Ga2 Mg1 Rh2 (P4/mbm, no. 127) | r2SCAN | DOS(EF) 0.26 per eV per atom
Np1 Rb2 Sb1 Te4 (P2/m, no. 10) | r2SCAN+rVV10 | formation energy from the elements -1.01 eV atom⁻¹
Au4 Cu2 Zn1 (I4/mmm, no. 139) | r2SCAN | resistivity–mean free path product along the worst axis 15.7 ×10⁻¹⁶ Ω m²
H1 Na1 O7 Se2 Zn2 (Pnma, no. 62) | HSE06 | calculated band-gap energy 5.69 eV
Sc4Ir3Ag (P4/mmm) | r2SCAN | K0 139 GPa
Ca1 Ga1 Rh2 Sn1 (P4/nmm, no. 129) | r2SCAN | magnitude of e²qQ/h at the Ga site 18.7 MHz | highest Ga NQR frequency 9.37 MHz | electric field gradient (EFG) Vzz at tin nuclei -6.44 ×10²¹ V/m² | EFG asymmetry (Sn) 0.00
Am2 O4 Ti1 (I4/mmm, no. 139) | r2SCAN+U | mean atomic volume 13.5 Å3/atom
C₁₂H₁₂ClN₃O₅ (P1̄, no. 2) | r2SCAN+rVV10 | electric field gradient (EFG) Vzz at chlorine nuclei 36.1 ×10²¹ V/m² | EFG asymmetry (Cl) 0.01 | magnitude of e²qQ/h at the Cl site 71.4 MHz | highest Cl NQR frequency 35.7 MHz
Hf4ZnC2Bi (P-6m2) | r2SCAN | Bi 6s orbital occupancy per atom 1.7 | normalized first moment of the occupied Bi 6s projected density of states about EF -12.00 eV | Bi 6p orbital occupancy per atom 3.4 | normalized first moment of the occupied Bi 6p projected density of states about EF -4.06 eV
BaCu₂SnS₄ (CBTS) (C2, no. 5) | r2SCAN | electron effective mass along the b axis 0.27 m_e | me* at 4° from [101̄] 0.33 m_e | me* at 23° from [101] 0.59 m_e
Ag2 Mg3 Y3 Zn1 (P6̄2m, no. 189) | r2SCAN | mean atomic volume 23.2 Å3/atom
Co1 Pd1 Se4 (P2/m, no. 10) | r2SCAN+rVV10 | imaginary part of the dielectric constant due to interband transitions at 3 eV 13 | imaginary part of the dielectric constant due to interband transitions at 5 eV 4.7